Relaxed structures from a DFT study of randomly placed Zr atoms on Ru sites in Ru (P63/mmc); 12.0 per 100 lattice sites

They can include metastable forms, forms that only their symmetry keeps from distorting, and reference structures, such as a clean host or a free molecule. Many lattices were held, and may come from another functional. Learned potentials proposed many of the starting structures, and made any amorphous part.

A periodic cell (169 Ru and 23 Zr atoms), relaxed in PBEsol with the lattice free:
192
Lattice="5.4767 -9.483 -8.7136 10.9452 0.0021 8.706 -5.4553 -9.4415 8.6817" pbc="T T T"
Zr 6.751 -8.721 -5.609
Ru 5.416 -11.121 -5.467
Ru 4.024 -8.705 -5.421
Ru 6.807 -10.364 -3.379
Ru 9.477 -10.359 -3.367
Ru 5.442 -12.671 -3.347
Ru 2.752 -12.63 -3.304
Ru 4.139 -10.26 -3.286
Zr 8.168 -8.024 -3.284
Ru 2.695 -7.857 -3.296
Ru 5.37 -7.835 -3.298
Ru 4.087 -5.515 -3.237
Ru 6.782 -13.46 -1.229
Ru 5.459 -11.17 -1.209
Ru 2.768 -11.126 -1.193
Ru 8.095 -11.084 -1.237
Ru 3.986 -8.643 -1.197
Ru 2.769 -15.794 -1.143
Ru 1.452 -13.505 -1.148
Ru 4.093 -13.43 -1.131
Ru 1.378 -8.586 -1.083
Ru 2.751 -6.33 -1.135
Ru 5.435 -6.239 -1.107
Zr 1.371 -3.939 -1.111
Ru 4.137 -3.945 -1.136
Zr 10.749 -11.089 -1.043
Zr 6.705 -8.723 -0.959
Ru 9.502 -8.582 -1.035
Zr 12.314 -8.594 -0.951
Ru 8.214 -6.23 -0.979
Zr 4.12 -10.309 0.896
Ru 2.792 -17.353 0.951
Ru -0.019 -17.329 0.996
Ru 1.408 -15.07 1.028
Ru 4.116 -15.017 1.031
Ru 6.776 -15.013 0.991
Ru 2.773 -12.699 0.986
Zr 8.174 -12.589 1.025
Ru 2.679 -7.802 1.039
Ru 4.044 -5.493 0.996
Ru 6.833 -5.496 1.013
Ru 5.424 -3.172 0.981
Ru 1.37 -0.86 0.976
Zr 11.095 -12.854 1.067
Ru 5.455 -12.701 1.053
Ru 1.36 -10.15 1.136
Ru 15.068 -10.241 1.103
Ru 9.502 -10.068 1.093
Ru 0.004 -7.887 1.072
Ru 5.48 -7.794 1.107
Ru 1.367 -5.531 1.119
Ru 9.598 -5.483 1.13
Ru -0.025 -3.132 1.119
Ru 2.734 -3.143 1.106
Zr 0.063 -12.631 1.196
Ru 6.87 -10.221 1.198
Ru 12.378 -10.233 1.179
Ru 10.903 -7.864 1.206
Ru 13.726 -7.864 1.174
Ru 8.211 -7.788 1.204
Ru 4.186 -18.168 3.138
Ru 2.751 -15.753 3.12
Ru 4.056 -13.37 3.124
Ru 5.329 -1.579 3.128
Ru 5.535 -15.853 3.153
Ru 0.012 -15.676 3.238
Ru 8.17 -15.69 3.164
Ru 6.898 -13.433 3.234
Ru 2.647 -11.121 3.238
Ru 5.533 -11.111 3.199
Zr 4.006 -8.723 3.23
Ru -0.016 -6.326 3.247
Ru 2.625 -6.269 3.245
Ru 1.343 -3.941 3.193
Ru 3.986 -3.928 3.215
Ru 2.728 -1.627 3.207
Ru 1.441 -13.474 3.333
Ru 9.569 -13.47 3.283
Ru 12.414 -13.489 3.316
Ru -1.377 -13.431 3.302
Ru 13.77 -11.084 3.253
Ru -0.017 -10.981 3.318
Ru 8.145 -11.024 3.348
Ru -1.345 -8.659 3.278
Ru 1.284 -8.664 3.272
Ru 6.914 -8.691 3.278
Ru 9.566 -8.573 3.314
Ru 12.326 -8.583 3.268
Zr 5.494 -6.257 3.33
Ru 8.302 -6.28 3.294
Ru 10.95 -6.28 3.27
Ru 13.719 -6.307 3.283
Ru -1.376 -3.957 3.277
Ru 9.671 -3.943 3.25
Zr 6.939 -3.757 3.251
Zr 10.923 -10.998 3.363
Zr 8.245 -17.345 5.207
Zr 6.797 -1.011 5.26
Ru 5.503 -17.415 5.385
Zr 4.109 -15.011 5.387
Ru 12.411 -15.036 5.427
Ru 11.065 -12.682 5.441
Ru -2.682 -12.56 5.378
Ru 0.02 -12.615 5.4
Ru -1.357 -10.233 5.433
Ru 1.335 -10.228 5.441
Ru 12.429 -10.172 5.403
Ru 9.519 -10.119 5.446
Ru -2.704 -7.892 5.425
Ru -0.001 -7.879 5.406
Ru 10.965 -7.876 5.444
Ru -1.361 -5.526 5.427
Ru 1.311 -5.539 5.379
Ru 3.981 -5.53 5.354
Ru 9.63 -5.487 5.435
Ru 12.337 -5.542 5.372
Ru 5.411 -3.307 5.42
Ru 2.678 -3.178 5.384
Ru 10.964 -3.125 5.35
Ru 1.296 -14.966 5.453
Ru 6.886 -14.993 5.472
Zr 9.659 -14.891 5.473
Ru 2.672 -12.624 5.461
Zr 5.672 -12.634 5.464
Ru 8.343 -12.476 5.455
Zr 4.096 -10.257 5.538
Ru 6.922 -10.171 5.482
Ru 5.52 -7.893 5.497
Ru 2.681 -7.826 5.499
Ru 8.189 -7.816 5.456
Ru 6.971 -5.496 5.477
Ru 8.363 -3.188 5.501
Ru -2.686 -10.978 7.54
Zr 10.954 -10.977 7.487
Ru 1.345 -8.694 7.547
Ru 3.986 -3.971 7.467
Ru 6.971 -3.889 7.527
Ru 9.657 -18.153 7.587
Ru 10.993 -15.775 7.632
Ru 1.389 -13.373 7.604
Ru -0.007 -11.026 7.576
Ru -4.082 -8.673 7.61
Ru -1.353 -8.682 7.562
Ru 4.063 -8.697 7.631
Ru 9.572 -8.581 7.641
Ru -0.004 -6.338 7.585
Ru 2.638 -6.269 7.557
Zr 5.491 -6.266 7.614
Ru 10.923 -6.344 7.612
Ru 10.935 -1.53 7.613
Ru 5.494 -15.657 7.677
Ru 4.114 -13.354 7.686
Ru 6.945 -13.418 7.723
Ru 9.594 -13.4 7.7
Ru 2.718 -11.037 7.655
Ru 5.558 -11.003 7.74
Ru 8.17 -11.04 7.671
Ru 6.912 -8.708 7.656
Ru 8.302 -6.299 7.653
Ru 9.566 -3.942 7.669
Ru 8.287 -1.583 7.669
Ru 8.221 -15.708 7.75
Ru 2.79 -12.581 9.74
Ru 1.355 -10.326 9.749
Ru 4.152 -10.286 9.743
Ru -1.401 -10.224 9.7
Ru -0.051 -7.879 9.672
Ru 9.604 -15.017 9.802
Ru 5.533 -12.606 9.791
Ru 8.209 -12.58 9.843
Ru 6.909 -10.233 9.844
Ru 9.557 -10.18 9.842
Zr 2.772 -7.887 9.774
Ru 5.618 -7.92 9.834
Ru 8.25 -7.872 9.794
Ru 4.127 -5.571 9.821
Ru 9.617 -5.498 9.788
Ru 8.295 -3.123 9.817
Ru 6.872 -14.958 9.851
Ru 6.982 -5.601 9.865
Ru 1.293 -8.695 11.814
Ru 5.538 -11.008 11.943
Ru 8.26 -11.03 11.949
Ru 2.881 -10.925 11.864
Ru 4.282 -8.714 11.933
Ru 5.521 -6.34 11.882
Ru 6.9 -13.371 11.978
Ru 6.919 -8.671 11.991
Ru 8.255 -6.323 11.99
Ru 4.244 -10.265 14.136
Ru 6.894 -10.259 14.13
Ru 5.609 -7.913 14.143

A periodic cell (169 Ru and 23 Zr atoms), relaxed in PBEsol with the lattice free:
192
Lattice="-8.1931 9.4507 -4.3351 -2.7387 4.7408 13.054 10.9456 9.4704 0.0022" pbc="T T T"
Ru -6.857 8.608 -3.25
Zr -2.699 11.032 -3.255
Ru -1.288 13.417 -3.325
Ru -4.069 13.47 -3.302
Ru 2.732 15.747 -3.315
Ru 0.063 15.786 -3.342
Ru 1.416 18.069 -3.319
Ru -5.463 11.078 -3.235
Ru -6.853 10.233 -1.27
Ru -4.06 5.505 -1.221
Ru -5.409 7.871 -1.24
Ru -2.777 7.896 -1.172
Ru -4.135 10.159 -1.156
Ru -1.265 10.218 -1.154
Ru 0.034 12.532 -1.157
Ru -5.399 12.68 -1.186
Ru 4.07 14.969 -1.161
Zr -1.349 15.067 -1.181
Ru 2.679 17.265 -1.176
Ru -1.336 5.581 -1.075
Ru 0.067 7.878 -1.144
Ru 2.736 7.873 -1.076
Ru 4 10.188 -1.083
Ru 6.905 10.198 -1.103
Ru 1.362 10.251 -1.074
Ru 2.765 12.583 -1.083
Ru 8.148 12.592 -1.099
Ru -2.738 12.677 -1.143
Ru 5.486 12.733 -1.074
Ru 1.406 14.919 -1.129
Ru 0.035 17.435 -1.106
Ru -1.315 3.965 0.948
Ru -2.745 6.265 0.948
Zr -6.909 8.592 0.915
Zr -5.537 11.122 0.93
Ru 0.106 6.255 0.977
Ru 2.755 6.33 1.041
Ru 5.469 6.356 0.992
Zr 5.385 11.009 1.024
Ru -6.829 13.411 1.033
Ru -4.068 13.566 1
Ru 2.63 15.651 1.027
Ru 0.024 1.627 1.081
Ru 1.363 3.948 1.074
Ru 4.09 8.6 1.097
Ru 6.853 8.576 1.094
Ru -4.118 8.652 1.061
Ru 1.479 8.692 1.053
Zr -2.711 11.048 1.057
Ru 0.089 10.985 1.089
Ru 2.675 11.044 1.128
Ru -8.179 11.063 1.098
Ru 1.409 13.364 1.068
Ru 4.005 13.373 1.123
Ru 6.883 13.417 1.12
Zr 5.499 15.613 1.081
Ru -2.769 15.868 1.138
Ru -1.372 18.061 1.122
Ru 1.325 18.068 1.081
Zr -1.299 8.525 1.159
Zr 8.292 11.025 1.182
Zr -1.293 13.479 1.221
Ru 0.052 15.832 1.165
Ru 1.469 5.521 3.136
Zr -1.408 5.574 3.15
Ru 4.065 5.572 3.218
Ru -2.868 7.893 3.205
Ru 0.182 7.882 3.243
Ru 5.45 7.986 3.227
Ru -8.252 12.649 3.242
Ru 0.021 3.118 3.266
Ru -5.481 7.824 3.299
Ru 2.77 7.893 3.282
Ru -3.981 10.228 3.341
Ru 1.335 10.227 3.276
Ru 4.07 10.23 3.339
Ru 6.753 10.22 3.34
Ru 9.705 10.185 3.279
Ru 0.043 12.562 3.339
Ru 2.721 12.592 3.309
Ru 5.502 12.624 3.306
Ru 8.161 12.686 3.283
Zr -5.347 12.791 3.343
Ru 1.307 14.905 3.262
Ru 4.07 14.88 3.342
Ru -4.025 15.069 3.279
Ru -2.718 17.395 3.313
Ru -0.061 17.391 3.305
Ru -4.162 5.506 3.384
Ru -1.328 10.36 3.355
Ru -2.653 12.668 3.422
Ru -1.362 15.072 3.384
Zr 2.632 17.166 3.394
Ru 1.348 19.751 3.354
Zr -6.789 10.24 3.53
Ru 2.821 6.35 5.447
Zr -1.357 8.688 5.353
Ru 2.724 11.031 5.406
Zr 8.217 11.048 5.437
Ru -9.539 13.357 5.435
Ru 1.343 13.417 5.414
Ru 4.115 13.387 5.417
Ru 5.389 15.702 5.427
Ru 0.003 20.5 5.436
Ru -1.358 3.956 5.492
Ru -2.84 6.224 5.55
Zr 0.114 6.205 5.541
Zr -4.284 8.699 5.528
Ru 1.463 8.726 5.475
Ru 4.141 8.718 5.461
Ru 0.049 11.096 5.514
Ru 5.396 11.07 5.464
Ru -2.715 11.173 5.503
Ru -6.877 13.403 5.519
Ru 6.791 13.444 5.496
Ru -1.336 13.451 5.465
Ru -5.414 15.733 5.49
Ru -2.718 15.82 5.482
Ru 0.02 15.814 5.456
Ru -1.355 18.127 5.502
Ru -4.009 18.16 5.476
Ru 1.299 18.182 5.543
Ru -8.255 11.046 5.58
Ru -5.466 11.138 5.624
Ru -4.041 13.456 5.568
Ru 2.714 15.69 5.605
Ru 4.003 18.11 5.605
Ru 2.8 7.905 7.56
Ru 1.333 10.266 7.567
Ru -8.175 12.568 7.642
Ru -0.056 12.629 7.621
Ru 5.538 12.606 7.622
Zr 2.736 12.65 7.648
Ru -6.786 15.002 7.574
Ru -4.037 15.001 7.607
Ru -1.359 15.011 7.62
Ru 1.263 15.01 7.598
Ru 4.157 14.99 7.614
Ru 2.68 17.35 7.629
Ru -5.445 17.364 7.613
Ru -2.708 17.364 7.636
Ru -1.346 19.685 7.606
Ru -0.024 22.012 7.613
Ru -1.396 5.5 7.706
Ru 1.417 5.619 7.712
Ru -5.594 7.804 7.711
Ru -2.675 7.853 7.666
Ru 0.042 7.935 7.661
Ru -6.829 10.232 7.652
Ru 4.126 10.237 7.668
Ru 6.8 10.239 7.696
Ru -1.376 10.251 7.671
Ru -4.051 10.357 7.687
Ru -5.459 12.69 7.654
Ru -2.706 12.654 7.655
Ru 8.197 12.664 7.704
Ru 6.802 15.001 7.658
Ru -0.025 17.333 7.654
Ru 1.357 19.718 7.669
Ru 0.004 6.283 9.729
Ru -6.866 13.385 9.692
Ru -2.752 6.243 9.758
Zr -4.106 8.68 9.768
Ru -1.357 8.704 9.81
Zr 1.388 8.697 9.801
Ru -8.212 11.01 9.765
Ru -5.503 11.103 9.758
Ru -2.663 11.103 9.806
Ru -0.022 11.108 9.775
Ru 5.455 11.054 9.795
Ru -4.069 13.339 9.822
Ru -1.349 13.441 9.777
Ru 6.841 13.414 9.79
Zr 2.719 15.732 9.847
Ru 5.498 15.706 9.828
Ru -2.657 15.782 9.765
Ru -0.06 15.787 9.788
Ru -1.358 18.122 9.809
Ru 1.312 18.17 9.774
Ru 4.052 18.167 9.791
Ru 2.8 11.077 9.878
Ru 1.31 13.35 9.859
Ru 4.185 13.344 9.851
Ru -1.338 10.232 11.897
Ru 2.747 12.677 11.934
Ru 6.821 14.965 11.916
Zr -1.355 5.518 11.952
Ru -2.701 7.943 11.99
Ru 0.018 7.961 12.038
Ru 1.358 10.314 11.992
Ru 4.116 10.269 11.977
Ru 5.483 12.631 11.968

A periodic cell (169 Ru and 23 Zr atoms), relaxed in PBEsol with the lattice free:
192
Lattice="1.3645 -2.3713 13.0465 -12.2846 -7.1061 0.0021 6.827 -11.846 -4.3474" pbc="T T T"
Ru -5.355 -17.399 -3.364
Ru 4.125 -10.226 -3.424
Ru -4.055 -15.019 -3.344
Zr 0.07 -12.734 -3.309
Ru 5.511 -12.645 -3.273
Ru -2.717 -17.41 -3.236
Ru -1.375 -15.105 -3.226
Ru 1.383 -15.101 -3.249
Ru 2.82 -12.638 -3.226
Ru 4.122 -13.552 -1.177
Ru -5.542 -11.038 -1.168
Zr 5.536 -11.025 -1.179
Ru -4.121 -8.627 -1.159
Ru -3.995 -18.204 -1.096
Ru -2.659 -15.838 -1.079
Ru -0.016 -15.822 -1.126
Zr -5.373 -15.634 -1.055
Ru -4.053 -13.363 -1.123
Ru -1.398 -13.439 -1.053
Ru -6.875 -13.336 -1.074
Ru -2.728 -11.061 -1.09
Zr 2.62 -11.104 -1.082
Ru 4.037 -8.62 -1.071
Ru -2.729 -6.308 -1.08
Ru 1.369 -3.946 -1.076
Ru 1.337 -13.545 -1.011
Ru -8.186 -10.991 -1.022
Ru -0.041 -11.029 -0.98
Ru -6.831 -8.688 -1.033
Ru -1.432 -8.674 -0.983
Ru 1.35 -8.634 -0.957
Ru 2.656 -6.314 -1.021
Ru 0.005 -6.225 -1.015
Ru 1.32 -15.106 1.047
Ru -0.037 -12.646 0.999
Ru -4.16 -5.565 1.022
Ru -2.726 -17.384 1.095
Ru -1.35 -15.016 1.075
Zr -5.513 -12.746 1.095
Ru -2.653 -12.698 1.121
Ru -8.261 -12.578 1.069
Ru 2.665 -12.634 1.094
Ru -1.334 -10.264 1.107
Ru 1.369 -10.261 1.149
Ru -9.557 -10.236 1.078
Ru -6.893 -10.222 1.107
Zr -4.093 -10.214 1.067
Ru -10.89 -7.866 1.074
Ru -8.18 -7.9 1.089
Ru -2.732 -7.883 1.055
Ru 2.779 -7.88 1.068
Ru -5.522 -7.845 1.101
Ru -0.069 -7.831 1.059
Ru -6.823 -5.55 1.083
Ru -1.33 -5.506 1.068
Ru 1.363 -5.537 1.115
Ru -2.753 -3.266 1.108
Ru 0.025 -3.157 1.073
Ru -5.403 -17.345 1.181
Ru -6.872 -15.068 1.199
Ru -4.014 -15.04 1.158
Zr 5.384 -12.644 1.2
Ru 4.074 -10.157 1.2
Ru 0.099 -1.588 3.148
Ru -4.082 -18.204 3.204
Ru -1.343 -18.216 3.181
Ru -0.067 -15.894 3.197
Ru -2.726 -15.786 3.207
Zr 1.387 -13.441 3.184
Ru -0.06 -11.065 3.226
Ru -8.162 -11.034 3.231
Ru -1.436 -8.768 3.223
Zr -2.719 -6.276 3.155
Ru 2.761 -6.243 3.242
Ru -4.153 -3.964 3.242
Ru 1.439 -3.962 3.163
Ru -1.355 -3.889 3.212
Ru 2.662 -15.896 3.255
Ru -5.421 -15.751 3.256
Ru -4.068 -13.456 3.305
Ru -1.411 -13.43 3.278
Ru -2.742 -11.064 3.29
Ru 2.785 -11.026 3.264
Ru 5.513 -11.014 3.329
Ru -9.541 -8.68 3.275
Ru -6.814 -8.704 3.256
Ru -4.168 -8.713 3.278
Ru 4.134 -8.663 3.301
Zr 1.321 -8.636 3.267
Ru -8.184 -6.335 3.26
Ru -5.536 -6.349 3.288
Ru 0.061 -6.214 3.277
Ru -6.858 -13.425 3.359
Ru 4.117 -13.351 3.355
Ru 6.921 -13.354 3.36
Ru -5.527 -11.021 3.353
Ru -1.409 -14.982 5.316
Zr 0.156 -3.241 5.301
Ru 0.024 -17.5 5.397
Ru -5.458 -17.362 5.416
Zr -2.697 -17.371 5.416
Ru -6.787 -15.048 5.393
Ru 4.074 -14.95 5.417
Ru -8.231 -12.564 5.382
Ru -5.426 -12.619 5.358
Ru -2.766 -12.592 5.407
Ru 2.76 -12.57 5.418
Ru 5.5 -12.646 5.449
Ru -0.009 -12.524 5.409
Ru -4.144 -10.313 5.426
Ru -1.362 -10.296 5.39
Ru -9.447 -10.239 5.44
Ru 1.36 -10.246 5.402
Ru 4.124 -10.214 5.351
Ru -10.842 -7.852 5.391
Ru -8.189 -7.929 5.415
Ru -5.543 -7.9 5.444
Ru 0.007 -7.839 5.446
Ru -6.838 -5.558 5.402
Ru 1.414 -5.592 5.432
Ru -1.366 -5.54 5.435
Ru -2.88 -3.219 5.35
Ru -4.043 -19.759 5.467
Ru -4.105 -14.945 5.482
Ru -6.823 -10.278 5.494
Zr -2.76 -7.947 5.547
Ru 2.804 -7.849 5.498
Ru -4.172 -5.507 5.468
Zr 1.3 -15.068 5.607
Ru -5.391 -15.86 7.529
Zr -1.41 -13.483 7.511
Zr -6.852 -13.387 7.507
Zr 2.767 -11.077 7.548
Ru -0.08 -10.962 7.523
Ru 1.34 -8.589 7.516
Ru 0.037 -6.312 7.545
Ru -0.073 -15.993 7.626
Ru 2.755 -15.965 7.604
Ru -4.119 -13.431 7.636
Ru 1.406 -13.407 7.58
Ru 4.122 -13.449 7.613
Ru 6.889 -13.377 7.598
Ru -8.202 -10.971 7.636
Ru -5.44 -11.007 7.63
Ru -2.758 -10.971 7.594
Ru 5.529 -11.031 7.553
Ru -9.571 -8.68 7.603
Ru -6.828 -8.709 7.607
Ru 4.074 -8.687 7.584
Ru -5.478 -6.353 7.602
Ru -2.783 -6.351 7.626
Zr -1.422 -3.819 7.552
Ru -1.332 -18.256 7.657
Ru -4.092 -18.171 7.652
Ru -2.77 -15.827 7.673
Ru -4.174 -8.732 7.686
Ru -1.321 -8.675 7.715
Ru 2.67 -6.298 7.653
Ru 1.459 -3.959 7.664
Ru -5.432 -17.466 9.742
Ru -1.422 -15.057 9.826
Ru -4.036 -15.006 9.793
Ru -8.239 -12.555 9.847
Ru -5.455 -12.575 9.82
Ru -2.798 -12.596 9.85
Zr 0.011 -12.572 9.837
Ru 2.851 -12.598 9.811
Ru -6.818 -10.299 9.797
Ru -4.134 -10.289 9.798
Ru -9.527 -10.242 9.813
Ru -1.452 -10.248 9.79
Ru -8.163 -7.976 9.785
Ru -2.785 -7.981 9.778
Ru -5.492 -7.922 9.813
Ru -0.03 -7.842 9.803
Ru 2.732 -7.783 9.776
Ru -4.18 -5.643 9.776
Zr -1.415 -5.608 9.818
Ru 1.398 -5.481 9.809
Ru 0.105 -3.086 9.796
Zr -6.806 -15.071 9.856
Ru 4.161 -10.335 9.859
Zr 1.377 -10.05 9.9
Ru -9.521 -8.708 11.91
Ru -5.473 -6.34 11.942
Ru -8.169 -11.025 12.001
Ru -6.825 -8.725 11.964
Ru -4.129 -8.726 11.955
Ru -2.794 -6.426 11.996
Ru 0.069 -6.337 12.032
Ru 1.472 -3.961 11.955
Zr -1.321 -3.914 12.056
